formula  symmetry  functional  remark  net magnetic moment μ [Bohr magnetons per atom]
NiS2  P-4m2  r2SCAN meta-GGA  -  0.00
In2NbMoS4  Pmm2  vdW-DF3-opt2  -  0.00
monoclinic CsC2O2  C2/m  r2SCAN meta-GGA  -  0.00
tetragonal KMgHF2  P4/mmm  r2SCAN+rVV10  -  0.00
Lu2ON  R-3m  r2SCAN meta-GGA  -  0.00
rhombohedral Pd3Tl2Se2  R-3m  DFT (PBE)  -  0.00
SrMgSi  Pnma  r2SCAN meta-GGA  -  0.00
Tl2Ca2O3  R-3m  HSE06 hybrid DFT  -  0.00
cubic AgZn2  Fd-3m  r2SCAN meta-GGA  -  0.00
tetragonal NH4(Cl2)Cl  P4/nmm  optB86b-vdW  -  0.00
YAu4Si2  Cmmm  r2SCAN meta-GGA  -  0.00
hexagonal CsPd3B  P6/mmm  r2SCAN meta-GGA  -  0.00
tetragonal NaTmPb2  I4/mmm  r2SCAN meta-GGA  4f moments left out  0.00
Ni5GaSb  P4/mmm  r2SCAN meta-GGA  -  0.00
tetragonal KLiAl2S4  I-4  DFT (PBEsol)  -  0.00
příbramite (CuSbSe2)  -  r2SCAN+D4  -  0.00
tetragonal Cu2AlBSe4  I-42m  HSE06 hybrid DFT  -  0.00
Pd2P3S  P-1  r2SCAN meta-GGA  -  0.00
monoclinic HgZnCr2O8  Pm  r2SCAN+rVV10  -  0.00
tetragonal MgZnSi2As4  I-4  r2SCAN meta-GGA  -  0.00
Ba3BiBr3  Pm-3m  r2SCAN+rVV10  -  0.00
orthorhombic MgZn  Pmma  r2SCAN meta-GGA  -  0.00
rhombohedral Cs2Rb3AgSb2  R-3m  r2SCAN+rVV10  -  0.00
orthorhombic Sr2CaAg2O5  Immm  r2SCAN+rVV10  -  0.00
tetragonal La2CdH2  I4/mmm  rev-vdW-DF2  -  0.00
triclinic Be18NbWO22F3  P1  r2SCAN meta-GGA  -  0.00
hexagonal Pr3TiSb5  P6_3/mcm  r2SCAN+rVV10  4f moments left out  0.00
tetragonal LaNiNH  P4_2/mmc  r2SCAN meta-GGA  -  0.00
Cs3TlF4  Pm-3m  r2SCAN+rVV10  -  0.00
orthorhombic KNbWO6  Pnma  r2SCAN meta-GGA  -  0.00
Li4ScTaO6  Immm  r2SCAN meta-GGA  -  0.00
CaMg4Ag2Ge2  P4/mmm  r2SCAN meta-GGA  -  0.00